DFT results

1. SbInSe2Te in R3m, neutral Te vacancy, 35-atom cell, from the pure elements: PBE+D3(BJ) (remark: doubtful) ΔEf 1.4 eV
2. B2 NiGa in Pm-3m, neutral Ni vacancy, 32-atom cell, Ga-rich: DFT-PBE ΔEf -0.3 eV